Q: What does RPBE + a Boltzmann size-effect model give for Pt5AgSi in P4/mmm (averaged over orientations, single crystal with fully diffuse surfaces) (remark: not checked against measurements; its bulk resistivity comes from a calculation that missed its lab check)?
A: The 295 K resistivity of a square nanowire, 5 nm × 5 nm cross-section is 33.3 μΩ·cm, the 295 K resistivity of a square nanowire, 10 nm × 10 nm cross-section is 24.3 μΩ·cm, the 295 K resistivity of a square nanowire, 20 nm × 20 nm cross-section is 19.6 μΩ·cm and the 295 K resistivity of a square nanowire, 50 nm × 50 nm cross-section is 16.9 μΩ·cm.